h-BN [P63/mmc], P on B's site by HSE06 => emission FWHM at 300 K for electron capture in charge state +1 0.77 eV